Computed values

PET-MAD-S 1.6 (machine-learned potential) gives ordered Ga₀.₅Al₀.₃₇₅In₀.₁₂₅As₀.₇₅Sb₀.₂₅ (Cm, No. 8) a longitudinal wave speed c_L in a polycrystal of 4.696 km s⁻¹, an aggregate shear-wave velocity V_S of 2.679 km s⁻¹ and an elastic-constant Debye temperature T_D of 303.1 K.
DFT-r2SCAN predicts that Zn₁₂Sb₅As₃O₂₄ (P1, No. 1) has a longitudinal wave speed c_L in a polycrystal of 3.382 km s⁻¹, an aggregate shear-wave velocity V_S of 1.913 km s⁻¹ and an elastic-constant Debye temperature T_D of 251.3 K.
DFT-PBEsol gives Co₃NiB₄ (Pm, No. 6) a longitudinal wave speed c_L in a polycrystal of 8.182 km s⁻¹, an aggregate shear-wave velocity V_S of 4.349 km s⁻¹ and an elastic-constant Debye temperature T_D of 735.6 K.
DFT-r2SCAN gives Hf₄Ag₃PdCu₄ (I4mm, No. 107) a longitudinal wave speed c_L in a polycrystal of 4.126 km s⁻¹, an aggregate shear-wave velocity V_S of 1.880 km s⁻¹ and an elastic-constant Debye temperature T_D of 248.0 K.
DFT-HSE06 predicts that Ru2Sn3Pb (Fmm2) has a longitudinal wave speed c_L in a polycrystal of 4.518 km s⁻¹, an aggregate shear-wave velocity V_S of 2.486 km s⁻¹ and an elastic-constant Debye temperature T_D of 305.1 K.
DFT-r2SCAN gives Ag2RhAu (Cmmm) a longitudinal wave speed c_L in a polycrystal of 3.813 km s⁻¹, an aggregate shear-wave velocity V_S of 1.660 km s⁻¹ and an elastic-constant Debye temperature T_D of 219.4 K.
DFT-PBEsol predicts that CoCu₃Ni (Cm, No. 8) has a longitudinal wave speed c_L in a polycrystal of 5.554 km s⁻¹, an aggregate shear-wave velocity V_S of 2.816 km s⁻¹ and an elastic-constant Debye temperature T_D of 423.4 K.
DFT-PBEsol predicts that MgPt₂Ni (I4/mmm, No. 139) has a longitudinal wave speed c_L in a polycrystal of 4.536 km s⁻¹, an aggregate shear-wave velocity V_S of 2.336 km s⁻¹ and an elastic-constant Debye temperature T_D of 323.0 K.